DFT results

- Ho(CH3ON)2(HCO2)3 [C2]: r²SCAN elastic stiffness C46 0.8 GPa
- C6H16O4SSn [P-1]: r2SCAN+rVV10 elastic stiffness C11 18.5 GPa, elastic stiffness C12 4.2 GPa, elastic stiffness C13 4.3 GPa, elastic stiffness C22 34.7 GPa, elastic stiffness C23 11.6 GPa, elastic stiffness C33 22.2 GPa
- β-BaV2(P2O7)2: r2SCAN+U elastic stiffness C11 160 GPa, elastic stiffness C12 33.8 GPa, elastic stiffness C13 15.8 GPa, elastic stiffness C22 139 GPa, elastic stiffness C23 15.9 GPa, elastic stiffness C33 95.6 GPa
- double perovskite Ca2FeIrO6: r2SCAN+U elastic stiffness C44 94.4 GPa, elastic stiffness C55 69.5 GPa, elastic stiffness C66 88.0 GPa, elastic stiffness C15 -9.5 GPa, elastic stiffness C25 -2.0 GPa, elastic stiffness C35 6.7 GPa
- Ca3ZnAl4O10 [Pca21]: r²SCAN elastic stiffness C11 213 GPa, elastic stiffness C12 56.8 GPa, elastic stiffness C13 65.9 GPa, elastic stiffness C22 188 GPa, elastic stiffness C23 61.7 GPa, elastic stiffness C33 174 GPa
- Y3P2Se [P-3m1]: r²SCAN elastic stiffness C11 165 GPa, elastic stiffness C12 43.0 GPa, elastic stiffness C13 54.7 GPa, elastic stiffness C33 146 GPa, elastic stiffness C44 71.9 GPa, elastic stiffness C14 18.8 GPa
- InAl2B28 [P1]: r²SCAN elastic stiffness C11 390 GPa, elastic stiffness C12 80.8 GPa, elastic stiffness C13 84.3 GPa, elastic stiffness C22 399 GPa, elastic stiffness C23 73.6 GPa, elastic stiffness C33 458 GPa
- filled Ti2Ni-type Zr4Cu2O: r²SCAN elastic stiffness C11 233 GPa, elastic stiffness C12 99.6 GPa, elastic stiffness C44 62.6 GPa
- Pd3Te4 [C2/m]: r²SCAN elastic stiffness C11 102 GPa, elastic stiffness C12 58.7 GPa, elastic stiffness C13 56.7 GPa, elastic stiffness C22 127 GPa, elastic stiffness C23 68.4 GPa, elastic stiffness C33 115 GPa
- BiGaTi2S6 [P21/m]: r²SCAN elastic stiffness C11 73.0 GPa, elastic stiffness C12 17.7 GPa, elastic stiffness C13 18.2 GPa, elastic stiffness C22 114 GPa, elastic stiffness C23 24.4 GPa, elastic stiffness C33 87.8 GPa
- Y2CuS [Cmcm]: r²SCAN elastic stiffness C11 137 GPa, elastic stiffness C12 39.6 GPa, elastic stiffness C13 80.6 GPa, elastic stiffness C22 150 GPa, elastic stiffness C23 50.8 GPa, elastic stiffness C33 135 GPa
- K2Nd(NO3)5·2H2O [Fdd2]: r²SCAN elastic stiffness C44 9.6 GPa, elastic stiffness C55 6.8 GPa, elastic stiffness C66 12.2 GPa
- C6H4FeN3O4S [P-1]: r2SCAN+rVV10 elastic stiffness C44 2.7 GPa, elastic stiffness C55 5.5 GPa, elastic stiffness C66 6.1 GPa, elastic stiffness C14 0.0 GPa, elastic stiffness C15 -0.9 GPa, elastic stiffness C16 3.6 GPa
- C30H32N6NiO4P2S4 [P-1]: r2SCAN+rVV10 elastic stiffness C45 0.4 GPa, elastic stiffness C46 0.6 GPa, elastic stiffness C56 0.3 GPa
- GeTe2 [C2/c]: r2SCAN+rVV10 (remark: elastically unstable) elastic stiffness C46 7.5 GPa
- CuFeAlO4 [P21]: r2SCAN+U elastic stiffness C44 95.8 GPa, elastic stiffness C55 50.1 GPa, elastic stiffness C66 100 GPa, elastic stiffness C15 9.0 GPa, elastic stiffness C25 -16.9 GPa, elastic stiffness C35 19.8 GPa
- YSc2RhAl3Si2 [Amm2]: r²SCAN elastic stiffness C44 72.6 GPa, elastic stiffness C55 106 GPa, elastic stiffness C66 105 GPa
- AuC3NH5Cl [P21/m]: r2SCAN+rVV10 elastic stiffness C44 3.6 GPa, elastic stiffness C55 10.6 GPa, elastic stiffness C66 3.2 GPa, elastic stiffness C15 -1.5 GPa, elastic stiffness C25 1.1 GPa, elastic stiffness C35 -5.7 GPa
- SrGa4O7 [Pmn21]: r²SCAN elastic stiffness C11 87.7 GPa, elastic stiffness C12 23.4 GPa, elastic stiffness C13 17.3 GPa, elastic stiffness C22 71.4 GPa, elastic stiffness C23 13.3 GPa, elastic stiffness C33 69.6 GPa
- Mg2MnNbO6 [P1]: r2SCAN+U elastic stiffness C44 80.0 GPa, elastic stiffness C55 95.0 GPa, elastic stiffness C66 93.4 GPa, elastic stiffness C14 1.9 GPa, elastic stiffness C15 -9.8 GPa, elastic stiffness C16 14.4 GPa
- Ga4SnO8 [C2/m]: r²SCAN elastic stiffness C11 197 GPa, elastic stiffness C12 134 GPa, elastic stiffness C13 115 GPa, elastic stiffness C22 365 GPa, elastic stiffness C23 99.0 GPa, elastic stiffness C33 298 GPa
- C7H3NO4Pb [P21/c]: r2SCAN+rVV10 elastic stiffness C46 4.4 GPa
- SrCa2Zn2In2 [R-3m]: r²SCAN elastic stiffness C11 84.7 GPa, elastic stiffness C12 18.5 GPa, elastic stiffness C13 18.6 GPa, elastic stiffness C33 43.1 GPa, elastic stiffness C44 24.3 GPa, elastic stiffness C14 1.8 GPa
- C8H8DyNO9 [P-1]: r2SCAN+rVV10 elastic stiffness C44 26.2 GPa, elastic stiffness C55 10.6 GPa, elastic stiffness C66 5.3 GPa, elastic stiffness C14 -9.1 GPa, elastic stiffness C15 -2.0 GPa, elastic stiffness C16 1.5 GPa